compound, space group, system, theory, remark, result
kalsilite (AlKSiO4), P63, -, r2SCAN meta-GGA, -, magnetic moment 0.00 μB/atom
Al2Ba4Te2S5, P4/mbm, -, r2SCAN meta-GGA, -, cell volume per atom 28.8 Å³/atom
Ni2La2Si2C, C2/m, -, r2SCAN meta-GGA, -, compression modulus 96 GPa
MgSc2N, P63/mmc, -, r2SCAN meta-GGA, -, compression modulus 79 GPa
Sc3Sb2Te, Immm, hydrogen interstitial (H_{i}), r2SCAN+rVV10, -, H–host binding energy for a single guest atom -0.69 eV; lattice volume expansion due to a single hydrogen interstitial 4.4 Å³; change in total magnetic moment of the cell on adding one H atom 0.00 μB
AlTcHo, Imma, -, r2SCAN meta-GGA, -, elastic shear modulus 59 GPa; elastic modulus (E) 153 GPa
SnCs2Se3, C2/m, -, r2SCAN+rVV10, -, formation enthalpy -1.11 eV atom⁻¹
Mg4CdTe5, P3m1, -, r2SCAN+rVV10, -, cell volume per atom 33.7 Å³/atom
iron trigallide, P42/mnm, -, HSE06 hybrid DFT, -, calculated band gap 0.95 eV
D03 WTa3, Fm-3m, aluminum dissolved at low concentration, r2SCAN meta-GGA, -, solution energy of Al relative to its pure element -0.52 eV; ΔH_sol(Al) at saturation 0.39 eV; lattice volume change per dissolved aluminum atom -2.1 Å³
Zr6CN2, P42/mnm, (001)-oriented surface, r2SCAN meta-GGA, -, work function 3.01 eV
NiRb2O2, I4/mmm, -, r2SCANh, -, calculated band gap 3.40 eV
Ga4Pd6Sr, P-6m2, (11-21)-oriented surface, r2SCAN meta-GGA, -, specific surface energy 1.26 J m⁻²
TlSbP2O8, P-3, -, r2SCAN meta-GGA, -, electronic part of the relative permittivity at the r²SCAN level 3.08
RuSi2, Cmce, -, HSE06 hybrid DFT, -, calculated band gap 1.14 eV
BaMg2O3, Immm, interstitial N, "the study of a defect (r2SCAN, against HSE06's band edges)", -, "defect formation energy at mid-gap under the most favorable growth conditions 5.02 eV; formation energy of the interstitial with the Fermi level at midgap, referenced to the pure element 3.99 eV"
In3Zr10Sb3, P-62m, -, r2SCAN meta-GGA, -, formation enthalpy -0.61 eV atom⁻¹
SnTi2, P63/mmc, -, r2SCAN meta-GGA, -, elongation of the Wulff polyhedron 1.06; flatness of the Wulff polyhedron 1; fraction of the Wulff shape covered by the predominant {hkl} family 52 %; Wulff-averaged surface energy 1.55 J m⁻²; E_f of a 5 nm nanoparticle -0.143 eV atom⁻¹; sphericity Ψ of the equilibrium particle shape 0.94
Li4Ca3Si2N6, C2/m, -, HSE06 hybrid DFT, -, calculated band gap 3.52 eV
BaZnBi2, I4/mmm, -, r2SCAN meta-GGA, -, formation enthalpy -0.61 eV atom⁻¹
Co11TiSm, Imm2, -, r2SCAN meta-GGA, -, compression modulus 169 GPa
orthorhombic Sr2Si, Pnma, -, r2SCAN meta-GGA, -, electronic part of the relative permittivity at the r²SCAN level 12.40
BaPd4B, Pnma, -, r2SCAN meta-GGA, -, cell volume per atom 17.4 Å³/atom
Pt2ThSi2, P4/nmm, -, r2SCAN meta-GGA, -, elastic shear modulus 73 GPa; elastic modulus (E) 192 GPa
La2Sr2O5, Cc, -, HSE06 hybrid DFT, -, cell volume per atom 15.7 Å³/atom
Rb3PdNb4(PO4)8, P1, -, GGA-PBEsol, the magnetic order is undecided, maximum local magnetic moment 0.66 μB; magnetisation μ0M 0.02 T; energy change from FM to the most stable non-FM ordering 0.0 meV per magnetic atom
N8H32Te4Br23I, P4mm, -, HSE06+D3, -, magnetic moment 0.00 μB/atom
Ge11CN16, Pm, -, r2SCANh, -, cell volume per atom 11.6 Å³/atom
In36AgTe17Se18, Cm, -, r2SCAN+rVV10, -, cell volume per atom 31.9 Å³/atom
TaRh7Se36Cl24, P1, -, HSE06 hybrid DFT, -, calculated minimum direct band gap 1.15 eV
ordered CdIn0.125Al0.875SbTe, P1, (13-4)-oriented surface, r2SCAN meta-GGA, -, specific surface energy 0.41 J m⁻²
InBi3S6, P21/m, (201)-oriented surface, r2SCAN+rVV10, -, specific surface energy 0.40 J m⁻²